Simulation summary

crystal & space group & theory & remark & energy of mixing from HfCl4 and ZrCl4 in the P2/c structure [meV/atom] \\
\hline
Cl8HfZr & P2, monoclinic & LDA & doubtful: it includes the strain energy of another functional's geometry & -0.134 \\